Relaxed structures from a DFT study of these cases:
- a 2-atom Nb cluster on bare rutile TiO2(110)
- a single Nb adatom on bare rutile TiO2(110)
- a 3-atom Nb cluster on bare rutile TiO2(110)
- a 4-atom Nb cluster on bare rutile TiO2(110)
- a 5-atom Nb cluster on bare rutile TiO2(110)
- a 6-atom Nb cluster on bare rutile TiO2(110)

They can include metastable forms and reference structures, such as a clean host or a free molecule. Learned potentials proposed many of the starting structures, and made any amorphous part.

A slab (H12Nb4O78Ti36), relaxed in r2SCAN+rVV10 with the first 54 atoms held:
130
Lattice="10.9719 0 0 3.3121 10.4601 0 0 0 28.6" pbc="T T F"
H 0.693 0.504 2
H 3.074 2.247 2
H 5.455 3.991 2
H 7.836 5.734 2
H 10.216 7.477 2
H 12.597 9.221 2
H 6.2 1.511 2.433
O 2.484 1.582 2.391
O 4.865 3.325 2.391
H 8.581 3.255 2.433
H 10.962 4.998 2.433
O 7.245 5.068 2.391
H 2.371 6.741 2.433
O 9.626 6.812 2.391
H 4.751 8.485 2.433
O 12.007 8.555 2.391
H 7.132 10.228 2.433
O 3.415 10.298 2.391
O 6.676 0.872 3.001
O 9.057 2.615 3.001
O 11.438 4.358 3.001
O 2.846 6.102 3.001
O 5.227 7.845 3.001
O 7.608 9.588 3.001
Ti 0 0 4.27
Ti 5.486 0 4.27
O 9.032 0.152 4.27
O 4.321 1.591 4.27
Ti 2.381 1.743 4.27
Ti 7.867 1.743 4.27
O 11.413 1.895 4.27
O 6.701 3.335 4.27
Ti 4.761 3.487 4.27
Ti 10.247 3.487 4.27
O 2.821 3.639 4.27
O 9.082 5.078 4.27
Ti 1.656 5.23 4.27
Ti 7.142 5.23 4.27
O 5.202 5.382 4.27
O 11.463 6.822 4.27
Ti 4.037 6.973 4.27
Ti 9.523 6.973 4.27
O 7.583 7.125 4.27
O 2.871 8.565 4.27
Ti 6.417 8.717 4.27
Ti 11.903 8.717 4.27
O 9.964 8.869 4.27
O 5.252 10.308 4.27
O 6.676 0.872 5.538
O 9.057 2.615 5.538
O 11.438 4.358 5.538
O 2.846 6.102 5.538
O 5.227 7.845 5.538
O 7.608 9.588 5.538
O 2.415 1.743 6.305
O 4.79 3.484 6.297
O 7.163 5.219 6.3
O 9.531 6.95 6.297
O 11.913 8.696 6.31
O 3.332 10.447 6.303
Ti 1.243 0.875 7.442
Ti 13.092 9.57 7.441
O 8.632 0.691 7.523
O 11.027 2.449 7.517
Ti 9.084 2.606 7.516
Ti 3.655 2.666 7.493
O 2.428 4.203 7.546
Ti 5.239 7.821 7.509
Ti 10.656 7.783 7.482
O 3.285 7.994 7.538
O 9.556 9.42 7.536
O 5.682 9.749 7.532
Ti 6.689 0.846 7.557
O 4.76 1.022 7.551
O 7.138 2.74 7.581
Ti 11.467 4.341 7.583
Ti 6.013 4.365 7.56
O 9.525 4.489 7.585
O 4.787 5.953 7.569
Ti 2.84 6.105 7.592
Ti 8.313 6.069 7.578
O 11.884 6.24 7.56
O 7.175 7.7 7.57
Ti 7.619 9.599 7.562
O 4.76 3.469 8.836
O 7.154 5.221 8.79
O 9.553 6.978 8.837
O 3.332 10.458 8.846
O 2.376 1.725 8.851
O 11.932 8.717 8.857
O 9.161 2.494 9.496
O 5.161 7.94 9.496
O 6.707 0.764 9.567
O 11.534 4.307 9.576
O 2.784 6.131 9.581
O 7.615 9.672 9.561
Ti 0.051 0.017 10.637
Ti 2.341 1.694 10.644
Ti 11.949 8.727 10.634
Ti 7.934 1.617 10.673
O 6.713 3.263 10.713
O 9.146 5.055 10.747
O 5.165 5.38 10.748
O 7.6 7.168 10.713
Ti 6.394 8.818 10.671
Ti 4.673 3.402 10.768
Ti 10.37 3.428 10.761
Ti 7.151 5.215 10.809
Ti 3.957 7.03 10.761
Ti 9.626 7.023 10.776
O 9.074 0.12 11.036
O 4.271 1.543 11.02
O 2.779 3.579 11.035
O 11.539 6.882 11.031
O 2.876 8.591 11.044
O 10.07 8.885 11.027
Ti 5.501 0 11.117
O 11.411 1.863 11.111
Ti 1.686 5.216 11.116
O 5.248 10.285 11.088
O 6.649 1.095 12.132
O 8.89 2.83 12.093
O 11.236 4.479 12.14
O 3.081 5.979 12.147
O 5.413 7.603 12.09
O 7.688 9.334 12.127
Nb 6.862 3.256 12.732
Nb 7.45 7.173 12.732
Nb 8.991 4.914 12.774
Nb 5.311 5.519 12.771

A slab (H12Nb4O78Ti36, net moment 2 μB), relaxed in r2SCAN+rVV10 with the first 54 atoms held:
130
Lattice="10.9719 0 0 3.3121 10.4601 0 0 0 28.6" pbc="T T F"
H 0.693 0.504 2
H 3.074 2.247 2
H 5.455 3.991 2
H 7.836 5.734 2
H 10.216 7.477 2
H 12.597 9.221 2
H 6.2 1.511 2.433
O 2.484 1.582 2.391
O 4.865 3.325 2.391
H 8.581 3.255 2.433
H 10.962 4.998 2.433
O 7.245 5.068 2.391
H 2.371 6.741 2.433
O 9.626 6.812 2.391
H 4.751 8.485 2.433
O 12.007 8.555 2.391
H 7.132 10.228 2.433
O 3.415 10.298 2.391
O 6.676 0.872 3.001
O 9.057 2.615 3.001
O 11.438 4.358 3.001
O 2.846 6.102 3.001
O 5.227 7.845 3.001
O 7.608 9.588 3.001
Ti 0 0 4.27
Ti 5.486 0 4.27
O 9.032 0.152 4.27
O 4.321 1.591 4.27
Ti 2.381 1.743 4.27
Ti 7.867 1.743 4.27
O 11.413 1.895 4.27
O 6.701 3.335 4.27
Ti 4.761 3.487 4.27
Ti 10.247 3.487 4.27
O 2.821 3.639 4.27
O 9.082 5.078 4.27
Ti 1.656 5.23 4.27
Ti 7.142 5.23 4.27
O 5.202 5.382 4.27
O 11.463 6.822 4.27
Ti 4.037 6.973 4.27
Ti 9.523 6.973 4.27
O 7.583 7.125 4.27
O 2.871 8.565 4.27
Ti 6.417 8.717 4.27
Ti 11.903 8.717 4.27
O 9.964 8.869 4.27
O 5.252 10.308 4.27
O 6.676 0.872 5.538
O 9.057 2.615 5.538
O 11.438 4.358 5.538
O 2.846 6.102 5.538
O 5.227 7.845 5.538
O 7.608 9.588 5.538
O 2.404 1.72 6.296
O 4.789 3.474 6.307
O 7.163 5.213 6.311
O 9.554 6.958 6.302
O 11.94 8.703 6.294
O 3.331 10.43 6.29
Ti 3.571 2.589 7.435
Ti 8.378 6.099 7.447
Ti 1.165 0.814 7.466
Ti 6.674 0.859 7.529
O 11.014 2.451 7.537
Ti 9.086 2.602 7.541
O 2.422 4.184 7.542
Ti 5.974 4.346 7.478
O 4.805 5.922 7.549
O 7.194 7.673 7.542
Ti 10.783 7.875 7.458
O 8.627 0.713 7.554
O 4.741 1.015 7.566
O 7.129 2.769 7.56
O 9.515 4.51 7.567
Ti 2.853 6.081 7.566
O 11.893 6.236 7.59
Ti 5.26 7.828 7.55
O 3.308 7.972 7.595
O 9.576 9.427 7.554
Ti 13.123 9.585 7.584
O 5.688 9.724 7.589
Ti 11.458 4.34 7.685
Ti 7.63 9.566 7.721
O 0.025 0.021 8.797
O 2.397 1.774 8.836
O 11.911 8.693 8.812
O 4.773 3.478 8.865
O 7.157 5.228 8.868
O 9.51 6.96 8.857
O 6.632 0.898 9.534
O 9.09 2.658 9.545
O 5.334 7.758 9.546
O 11.451 4.292 9.615
O 2.876 5.975 9.585
O 7.673 9.546 9.597
Ti 2.486 1.726 10.606
Ti 7.803 1.805 10.621
Ti 4.779 3.454 10.649
Ti 9.492 6.949 10.633
O 9.02 0.13 10.699
Ti 7.157 5.233 10.651
Ti 4.133 6.866 10.665
O 2.909 8.511 10.704
Ti 11.876 8.554 10.706
Ti 3.374 10.427 10.737
O 5.349 10.341 10.86
O 4.371 1.598 11.019
O 6.722 3.355 11.008
Ti 10.289 3.56 10.957
O 9.054 5.051 11.036
O 5.25 5.331 11.042
O 11.396 6.735 10.957
O 9.985 8.777 10.971
O 11.551 1.852 11.116
O 2.906 3.619 11.083
O 7.587 7.059 11.06
Ti 6.425 8.725 11.058
Ti 8.827 10.407 11.06
Ti 1.734 5.228 11.154
O 6.891 0.75 12.083
O 2.804 6.356 12.145
O 5.029 7.996 12.095
O 7.635 9.573 12.145
O 9.201 2.343 12.158
O 11.467 4.267 12.191
Nb 8.874 0.168 12.728
Nb 3.068 8.603 12.809
Nb 10.917 1.543 13.167
Nb 13.786 10.138 14.875

A slab (H12Nb4O78Ti36, net moment 3.3 μB), relaxed in r2SCAN+rVV10 with the first 54 atoms held:
130
Lattice="10.9719 0 0 3.3121 10.4601 0 0 0 28.6" pbc="T T F"
H 0.693 0.504 2
H 3.074 2.247 2
H 5.455 3.991 2
H 7.836 5.734 2
H 10.216 7.477 2
H 12.597 9.221 2
H 6.2 1.511 2.433
O 2.484 1.582 2.391
O 4.865 3.325 2.391
H 8.581 3.255 2.433
H 10.962 4.998 2.433
O 7.245 5.068 2.391
H 2.371 6.741 2.433
O 9.626 6.812 2.391
H 4.751 8.485 2.433
O 12.007 8.555 2.391
H 7.132 10.228 2.433
O 3.415 10.298 2.391
O 6.676 0.872 3.001
O 9.057 2.615 3.001
O 11.438 4.358 3.001
O 2.846 6.102 3.001
O 5.227 7.845 3.001
O 7.608 9.588 3.001
Ti 0 0 4.27
Ti 5.486 0 4.27
O 9.032 0.152 4.27
O 4.321 1.591 4.27
Ti 2.381 1.743 4.27
Ti 7.867 1.743 4.27
O 11.413 1.895 4.27
O 6.701 3.335 4.27
Ti 4.761 3.487 4.27
Ti 10.247 3.487 4.27
O 2.821 3.639 4.27
O 9.082 5.078 4.27
Ti 1.656 5.23 4.27
Ti 7.142 5.23 4.27
O 5.202 5.382 4.27
O 11.463 6.822 4.27
Ti 4.037 6.973 4.27
Ti 9.523 6.973 4.27
O 7.583 7.125 4.27
O 2.871 8.565 4.27
Ti 6.417 8.717 4.27
Ti 11.903 8.717 4.27
O 9.964 8.869 4.27
O 5.252 10.308 4.27
O 6.676 0.872 5.538
O 9.057 2.615 5.538
O 11.438 4.358 5.538
O 2.846 6.102 5.538
O 5.227 7.845 5.538
O 7.608 9.588 5.538
O 2.401 1.73 6.299
O 4.794 3.484 6.301
O 7.172 5.225 6.295
O 9.544 6.963 6.296
O 11.911 8.696 6.295
O 3.323 10.441 6.307
Ti 1.188 0.853 7.439
Ti 3.619 2.628 7.441
O 8.626 0.7 7.542
O 4.75 1.035 7.533
O 11.015 2.431 7.524
O 2.44 4.189 7.521
Ti 11.454 4.349 7.52
Ti 6.04 4.406 7.496
O 4.812 5.943 7.545
Ti 13.035 9.525 7.485
Ti 7.619 9.579 7.519
O 5.663 9.741 7.537
Ti 6.689 0.881 7.573
Ti 9.071 2.589 7.578
O 7.138 2.767 7.555
O 9.518 4.487 7.583
Ti 2.876 6.087 7.576
Ti 8.385 6.117 7.561
O 11.904 6.235 7.587
O 7.17 7.692 7.57
Ti 5.224 7.845 7.582
Ti 10.692 7.811 7.574
O 3.29 7.986 7.556
O 9.558 9.44 7.574
O 2.401 1.741 8.847
O 7.14 5.212 8.834
O 9.535 6.965 8.79
O 11.934 8.722 8.837
O 0.028 0.003 8.858
O 4.757 3.467 8.852
O 11.538 4.233 9.499
O 7.543 9.686 9.499
O 6.684 0.953 9.575
O 9.091 2.508 9.574
O 2.951 6.049 9.577
O 5.161 7.875 9.576
Ti 0.047 0.012 10.633
Ti 2.433 1.76 10.635
Ti 4.718 3.432 10.645
Ti 5.468 0.097 10.707
Ti 10.304 3.355 10.717
O 9.092 5.01 10.726
Ti 1.767 5.155 10.721
O 11.527 6.797 10.73
O 7.545 7.125 10.731
Ti 6.33 8.777 10.73
O 9.982 8.908 10.727
Ti 7.056 5.144 10.771
Ti 9.532 6.957 10.806
Ti 12.007 8.768 10.777
O 9.137 0.171 11.031
O 11.456 1.861 11.046
O 6.652 3.286 11.027
O 5.164 5.319 11.032
O 2.945 8.628 11.028
O 5.255 10.331 11.044
O 4.317 1.568 11.102
Ti 7.873 1.738 11.117
O 2.821 3.611 11.11
Ti 4.056 6.95 11.115
O 6.757 0.608 12.136
O 9.029 2.846 12.138
O 11.277 4.577 12.091
O 2.64 6.229 12.137
O 5.463 7.719 12.14
O 7.791 9.34 12.092
Nb 9.25 5.046 12.746
Nb 9.82 8.869 12.749
Nb 11.426 6.656 12.754
Nb 7.641 7.263 12.752

A slab (H12Nb4O78Ti36, net moment 0.9 μB), relaxed in r2SCAN+rVV10 with the first 54 atoms held:
130
Lattice="10.9719 0 0 3.3121 10.4601 0 0 0 28.6" pbc="T T F"
H 0.693 0.504 2
H 3.074 2.247 2
H 5.455 3.991 2
H 7.836 5.734 2
H 10.216 7.477 2
H 12.597 9.221 2
H 6.2 1.511 2.433
O 2.484 1.582 2.391
O 4.865 3.325 2.391
H 8.581 3.255 2.433
H 10.962 4.998 2.433
O 7.245 5.068 2.391
H 2.371 6.741 2.433
O 9.626 6.812 2.391
H 4.751 8.485 2.433
O 12.007 8.555 2.391
H 7.132 10.228 2.433
O 3.415 10.298 2.391
O 6.676 0.872 3.001
O 9.057 2.615 3.001
O 11.438 4.358 3.001
O 2.846 6.102 3.001
O 5.227 7.845 3.001
O 7.608 9.588 3.001
Ti 0 0 4.27
Ti 5.486 0 4.27
O 9.032 0.152 4.27
O 4.321 1.591 4.27
Ti 2.381 1.743 4.27
Ti 7.867 1.743 4.27
O 11.413 1.895 4.27
O 6.701 3.335 4.27
Ti 4.761 3.487 4.27
Ti 10.247 3.487 4.27
O 2.821 3.639 4.27
O 9.082 5.078 4.27
Ti 1.656 5.23 4.27
Ti 7.142 5.23 4.27
O 5.202 5.382 4.27
O 11.463 6.822 4.27
Ti 4.037 6.973 4.27
Ti 9.523 6.973 4.27
O 7.583 7.125 4.27
O 2.871 8.565 4.27
Ti 6.417 8.717 4.27
Ti 11.903 8.717 4.27
O 9.964 8.869 4.27
O 5.252 10.308 4.27
O 6.676 0.872 5.538
O 9.057 2.615 5.538
O 11.438 4.358 5.538
O 2.846 6.102 5.538
O 5.227 7.845 5.538
O 7.608 9.588 5.538
O 2.404 1.721 6.291
O 4.79 3.474 6.301
O 7.159 5.212 6.308
O 9.553 6.958 6.302
O 11.939 8.703 6.292
O 3.333 10.433 6.289
Ti 3.57 2.586 7.442
Ti 8.369 6.099 7.439
Ti 1.173 0.825 7.48
Ti 6.675 0.859 7.542
O 11.017 2.449 7.541
O 2.424 4.181 7.539
Ti 5.96 4.339 7.486
O 4.808 5.917 7.546
O 7.197 7.668 7.539
Ti 10.783 7.877 7.467
O 8.63 0.708 7.555
O 4.74 1.018 7.559
Ti 9.082 2.608 7.553
O 7.127 2.773 7.557
O 9.512 4.516 7.564
Ti 2.852 6.079 7.582
O 11.889 6.241 7.591
Ti 5.257 7.831 7.558
O 3.305 7.978 7.594
O 9.579 9.422 7.555
Ti 13.125 9.591 7.57
O 5.684 9.728 7.591
Ti 11.459 4.341 7.679
Ti 7.628 9.568 7.721
O 0.021 0.021 8.794
O 2.404 1.772 8.824
O 4.773 3.477 8.847
O 11.914 8.693 8.809
O 7.157 5.226 8.858
O 9.509 6.96 8.853
O 6.632 0.903 9.531
O 9.085 2.656 9.534
O 5.323 7.759 9.537
O 11.457 4.298 9.61
O 2.875 5.98 9.58
O 7.665 9.556 9.594
Ti 2.519 1.764 10.618
Ti 7.797 1.812 10.639
Ti 7.145 5.222 10.644
Ti 9.485 6.954 10.629
O 9.022 0.132 10.701
Ti 4.753 3.438 10.655
Ti 4.14 6.861 10.68
O 2.912 8.516 10.704
Ti 11.883 8.56 10.709
Ti 3.391 10.436 10.731
Ti 10.294 3.553 10.942
O 5.34 10.338 10.871
O 6.738 3.365 11.008
O 9.056 5.063 11.018
O 5.263 5.344 11.041
O 11.387 6.745 10.953
O 7.597 7.053 11.044
Ti 6.419 8.741 11.047
O 9.99 8.771 10.966
O 4.385 1.579 11.075
O 11.535 1.861 11.102
O 2.882 3.636 11.131
Ti 8.823 10.415 11.067
Ti 1.727 5.228 11.157
O 6.896 0.744 12.083
O 9.189 2.352 12.149
O 2.797 6.366 12.142
O 5.032 7.991 12.09
O 7.644 9.551 12.143
O 11.447 4.279 12.191
Nb 8.892 0.174 12.732
Nb 3.074 8.608 12.806
Nb 10.915 1.592 13.155
Nb 13.792 10.172 14.874

A slab (H12Nb4O78Ti36, net moment 0.1 μB), relaxed in r2SCAN+rVV10 with the first 54 atoms held:
130
Lattice="10.9719 0 0 3.3121 10.4601 0 0 0 28.6" pbc="T T F"
H 0.693 0.504 2
H 3.074 2.247 2
H 5.455 3.991 2
H 7.836 5.734 2
H 10.216 7.477 2
H 12.597 9.221 2
H 6.2 1.511 2.433
O 2.484 1.582 2.391
O 4.865 3.325 2.391
H 8.581 3.255 2.433
H 10.962 4.998 2.433
O 7.245 5.068 2.391
H 2.371 6.741 2.433
O 9.626 6.812 2.391
H 4.751 8.485 2.433
O 12.007 8.555 2.391
H 7.132 10.228 2.433
O 3.415 10.298 2.391
O 6.676 0.872 3.001
O 9.057 2.615 3.001
O 11.438 4.358 3.001
O 2.846 6.102 3.001
O 5.227 7.845 3.001
O 7.608 9.588 3.001
Ti 0 0 4.27
Ti 5.486 0 4.27
O 9.032 0.152 4.27
O 4.321 1.591 4.27
Ti 2.381 1.743 4.27
Ti 7.867 1.743 4.27
O 11.413 1.895 4.27
O 6.701 3.335 4.27
Ti 4.761 3.487 4.27
Ti 10.247 3.487 4.27
O 2.821 3.639 4.27
O 9.082 5.078 4.27
Ti 1.656 5.23 4.27
Ti 7.142 5.23 4.27
O 5.202 5.382 4.27
O 11.463 6.822 4.27
Ti 4.037 6.973 4.27
Ti 9.523 6.973 4.27
O 7.583 7.125 4.27
O 2.871 8.565 4.27
Ti 6.417 8.717 4.27
Ti 11.903 8.717 4.27
O 9.964 8.869 4.27
O 5.252 10.308 4.27
O 6.676 0.872 5.538
O 9.057 2.615 5.538
O 11.438 4.358 5.538
O 2.846 6.102 5.538
O 5.227 7.845 5.538
O 7.608 9.588 5.538
O 0.023 0.015 6.293
O 2.395 1.748 6.308
O 4.763 3.475 6.313
O 7.158 5.21 6.32
O 9.548 6.953 6.315
O 11.923 8.697 6.309
Ti 9.039 2.59 7.488
Ti 5.911 4.312 7.479
Ti 11.432 4.339 7.494
O 4.811 5.933 7.523
Ti 2.882 6.119 7.496
Ti 8.336 6.085 7.463
O 7.197 7.672 7.547
Ti 5.25 7.837 7.534
Ti 10.748 7.854 7.467
O 3.313 8.014 7.518
Ti 7.641 9.587 7.519
Ti 13.166 9.624 7.457
O 8.622 0.706 7.567
Ti 1.246 0.884 7.577
O 4.751 1.013 7.592
O 10.992 2.46 7.583
Ti 3.539 2.584 7.559
O 7.115 2.757 7.559
O 2.411 4.217 7.609
O 9.492 4.505 7.557
O 11.888 6.253 7.611
O 9.577 9.424 7.558
O 5.69 9.729 7.585
Ti 6.682 0.867 7.704
O 2.4 1.745 8.812
O 14.274 10.446 8.811
O 4.809 3.475 8.875
O 7.169 5.218 8.885
O 9.527 6.969 8.864
O 11.893 8.704 8.862
O 2.982 6.254 9.497
O 8.921 2.603 9.573
O 11.334 4.36 9.579
O 5.273 7.753 9.555
O 7.713 9.539 9.568
O 6.667 0.861 9.674
Ti 12.63 5.398 10.428
Ti 6.502 8.603 10.641
Ti 10.03 3.437 10.667
Ti 4.859 3.505 10.736
O 2.834 3.741 10.664
Ti 7.184 5.223 10.663
Ti 9.554 6.986 10.654
Ti 11.816 8.66 10.651
O 5.225 10.271 10.654
Ti 14.145 10.374 10.696
Ti 2.318 1.768 10.831
O 11.308 1.908 10.817
O 8.968 0.091 11.004
O 5.293 5.374 11.034
O 11.447 6.764 11.043
Ti 4.056 6.978 11.043
O 7.604 7.086 11.037
O 2.804 8.533 11.011
Ti 8.825 10.437 11.003
O 4.367 1.652 11.109
O 6.761 3.378 11.105
O 9.091 5.082 11.079
Ti 7.838 1.672 11.184
O 9.921 8.825 11.153
O 2.874 5.915 12.079
O 5.189 8.011 12.123
O 6.617 0.875 12.247
O 9.315 2.492 12.187
O 7.334 9.824 12.168
Nb 2.541 3.98 12.632
Nb 5.183 10.087 12.639
Nb 11.541 1.988 12.878
Nb 3.576 1.438 13.086
O 2.203 2.69 14.071

A slab (H12Nb4O78Ti36, net moment 2 μB), relaxed in PBEsol with the first 54 atoms held:
130
Lattice="10.9719 0 0 3.3121 10.4601 0 0 0 28.6" pbc="T T F"
H 0.693 0.504 2
H 3.074 2.247 2
H 5.455 3.991 2
H 7.836 5.734 2
H 10.216 7.477 2
H 12.597 9.221 2
H 6.2 1.511 2.433
O 2.484 1.582 2.391
O 4.865 3.325 2.391
H 8.581 3.255 2.433
H 10.962 4.998 2.433
O 7.245 5.068 2.391
H 2.371 6.741 2.433
O 9.626 6.812 2.391
H 4.751 8.485 2.433
O 12.007 8.555 2.391
H 7.132 10.228 2.433
O 3.415 10.298 2.391
O 6.676 0.872 3.001
O 9.057 2.615 3.001
O 11.438 4.358 3.001
O 2.846 6.102 3.001
O 5.227 7.845 3.001
O 7.608 9.588 3.001
Ti 0 0 4.27
Ti 5.486 0 4.27
O 9.032 0.152 4.27
O 4.321 1.591 4.27
Ti 2.381 1.743 4.27
Ti 7.867 1.743 4.27
O 11.413 1.895 4.27
O 6.701 3.335 4.27
Ti 4.761 3.487 4.27
Ti 10.247 3.487 4.27
O 2.821 3.639 4.27
O 9.082 5.078 4.27
Ti 1.656 5.23 4.27
Ti 7.142 5.23 4.27
O 5.202 5.382 4.27
O 11.463 6.822 4.27
Ti 4.037 6.973 4.27
Ti 9.523 6.973 4.27
O 7.583 7.125 4.27
O 2.871 8.565 4.27
Ti 6.417 8.717 4.27
Ti 11.903 8.717 4.27
O 9.964 8.869 4.27
O 5.252 10.308 4.27
O 6.676 0.872 5.538
O 9.057 2.615 5.538
O 11.438 4.358 5.538
O 2.846 6.102 5.538
O 5.227 7.845 5.538
O 7.608 9.588 5.538
O 2.402 1.732 6.314
O 4.794 3.484 6.314
O 7.177 5.229 6.298
O 9.544 6.963 6.299
O 11.91 8.695 6.299
O 3.32 10.44 6.315
Ti 1.176 0.847 7.436
Ti 3.616 2.633 7.436
O 8.625 0.7 7.546
O 4.747 1.04 7.544
O 11.015 2.43 7.531
O 2.443 4.187 7.531
Ti 6.05 4.415 7.491
Ti 11.45 4.351 7.515
O 4.814 5.943 7.546
Ti 13.028 9.523 7.492
Ti 7.617 9.585 7.515
O 5.66 9.743 7.543
Ti 6.686 0.884 7.558
Ti 9.07 2.588 7.559
O 7.137 2.771 7.558
O 9.517 4.487 7.59
Ti 2.876 6.088 7.559
Ti 8.388 6.126 7.565
O 11.906 6.237 7.59
O 7.168 7.693 7.578
Ti 5.223 7.845 7.56
Ti 10.69 7.814 7.566
O 3.288 7.986 7.558
O 9.558 9.444 7.578
O 7.138 5.211 8.847
O 9.537 6.968 8.79
O 11.937 8.726 8.848
O 0.03 0.005 8.874
O 2.395 1.737 8.873
O 4.762 3.471 8.875
O 11.541 4.23 9.508
O 7.54 9.692 9.509
O 6.687 0.965 9.592
O 9.082 2.496 9.588
O 2.962 6.051 9.591
O 5.146 7.872 9.589
Ti 0.042 0.009 10.643
Ti 2.395 1.732 10.637
Ti 4.754 3.459 10.643
Ti 5.474 0.102 10.705
Ti 10.286 3.362 10.706
O 9.1 5.018 10.709
Ti 1.772 5.157 10.706
O 11.526 6.795 10.711
O 7.552 7.131 10.712
Ti 6.332 8.761 10.708
O 9.979 8.908 10.712
Ti 7.064 5.15 10.769
Ti 9.54 6.964 10.788
Ti 12.015 8.776 10.77
O 6.629 3.286 11.048
O 2.951 8.628 11.049
O 9.138 0.179 11.054
O 4.293 1.59 11.058
Ti 7.882 1.729 11.113
O 11.474 1.876 11.061
O 2.834 3.584 11.062
O 5.156 5.298 11.051
Ti 4.049 6.962 11.113
O 5.274 10.343 11.058
O 6.758 0.584 12.142
O 9.01 2.879 12.14
O 11.272 4.597 12.101
O 2.618 6.238 12.142
O 5.486 7.692 12.14
O 7.807 9.329 12.103
Nb 9.26 5.048 12.715
Nb 11.448 6.652 12.716
Nb 7.633 7.274 12.717
Nb 9.82 8.878 12.716

A slab (H12Nb4O78Ti36, net moment 2 μB), relaxed in rev-vdW-DF2 with the first 54 atoms held:
130
Lattice="10.9719 0 0 3.3121 10.4601 0 0 0 28.6" pbc="T T F"
H 0.693 0.504 2
H 3.074 2.247 2
H 5.455 3.991 2
H 7.836 5.734 2
H 10.216 7.477 2
H 12.597 9.221 2
H 6.2 1.511 2.433
O 2.484 1.582 2.391
O 4.865 3.325 2.391
H 8.581 3.255 2.433
H 10.962 4.998 2.433
O 7.245 5.068 2.391
H 2.371 6.741 2.433
O 9.626 6.812 2.391
H 4.751 8.485 2.433
O 12.007 8.555 2.391
H 7.132 10.228 2.433
O 3.415 10.298 2.391
O 6.676 0.872 3.001
O 9.057 2.615 3.001
O 11.438 4.358 3.001
O 2.846 6.102 3.001
O 5.227 7.845 3.001
O 7.608 9.588 3.001
Ti 0 0 4.27
Ti 5.486 0 4.27
O 9.032 0.152 4.27
O 4.321 1.591 4.27
Ti 2.381 1.743 4.27
Ti 7.867 1.743 4.27
O 11.413 1.895 4.27
O 6.701 3.335 4.27
Ti 4.761 3.487 4.27
Ti 10.247 3.487 4.27
O 2.821 3.639 4.27
O 9.082 5.078 4.27
Ti 1.656 5.23 4.27
Ti 7.142 5.23 4.27
O 5.202 5.382 4.27
O 11.463 6.822 4.27
Ti 4.037 6.973 4.27
Ti 9.523 6.973 4.27
O 7.583 7.125 4.27
O 2.871 8.565 4.27
Ti 6.417 8.717 4.27
Ti 11.903 8.717 4.27
O 9.964 8.869 4.27
O 5.252 10.308 4.27
O 6.676 0.872 5.538
O 9.057 2.615 5.538
O 11.438 4.358 5.538
O 2.846 6.102 5.538
O 5.227 7.845 5.538
O 7.608 9.588 5.538
O 2.401 1.732 6.324
O 4.793 3.484 6.325
O 7.177 5.229 6.312
O 9.544 6.963 6.317
O 11.909 8.695 6.314
O 3.32 10.44 6.326
Ti 1.18 0.843 7.458
Ti 3.619 2.627 7.458
Ti 11.455 4.345 7.525
Ti 6.051 4.411 7.511
Ti 13.031 9.522 7.511
Ti 7.619 9.581 7.526
O 8.627 0.699 7.569
Ti 6.69 0.879 7.589
O 4.745 1.039 7.563
O 11.017 2.431 7.55
Ti 9.071 2.591 7.591
O 7.134 2.771 7.58
O 2.441 4.186 7.551
O 9.516 4.49 7.61
O 4.813 5.94 7.569
Ti 2.875 6.087 7.59
Ti 8.391 6.123 7.592
O 11.903 6.237 7.612
O 7.171 7.692 7.598
Ti 5.225 7.841 7.593
Ti 10.693 7.809 7.596
O 3.289 7.989 7.581
O 9.558 9.44 7.599
O 5.662 9.744 7.561
O 9.537 6.968 8.836
O 0.031 0.008 8.908
O 2.395 1.738 8.909
O 4.758 3.47 8.909
O 7.138 5.212 8.884
O 11.936 8.725 8.884
O 11.538 4.232 9.542
O 7.542 9.687 9.542
O 6.685 0.954 9.624
O 9.085 2.507 9.621
O 2.952 6.05 9.625
O 5.158 7.869 9.621
Ti 0.044 0.011 10.686
Ti 5.47 0.093 10.746
Ti 2.397 1.734 10.682
Ti 4.75 3.457 10.685
Ti 10.288 3.366 10.753
O 9.097 5.015 10.778
Ti 1.762 5.158 10.751
Ti 7.064 5.15 10.813
O 11.53 6.797 10.779
O 7.549 7.129 10.782
Ti 6.336 8.761 10.757
Ti 12.015 8.776 10.814
O 9.982 8.912 10.78
Ti 9.539 6.963 10.856
O 9.134 0.181 11.101
O 4.294 1.588 11.11
O 11.471 1.878 11.115
O 6.631 3.284 11.095
O 2.832 3.585 11.116
O 5.154 5.301 11.1
O 2.953 8.624 11.096
O 5.275 10.341 11.111
Ti 7.878 1.73 11.18
Ti 4.049 6.959 11.18
O 6.749 0.604 12.21
O 9.015 2.862 12.208
O 11.279 4.587 12.16
O 2.634 6.224 12.21
O 5.471 7.703 12.208
O 7.799 9.34 12.161
Nb 9.258 5.043 12.805
Nb 11.452 6.653 12.806
Nb 7.629 7.274 12.807
Nb 9.822 8.884 12.805
